Computed values

| crystal | case | method | remark | ETS − EIS, with the adsorbed reactant as initial state [eV] |
|---|---|---|---|---|
| reaction Ru(Me-amd)2(CO)2* → Ru(CH3NC(CH3)NCH2)(Me-amd)(CO)2* + H* on Ru(0001) precovered with 5.7 NH per nm² | 1.59 nm² cell, Me-amd: N,N'-dimethylacetamidinate | RPBE//rev-vdW-DF2 | the reactant is unbound in this method, so this means little | 0.53 |
| elementary step CH3CH2I* → CH3CHI* + H* on F-covered Rh(111) with 9.9 preadsorbed F atoms per nm² | 1.01 nm² surface supercell | RPBE//rev-vdW-DF2 | - | 1.26 |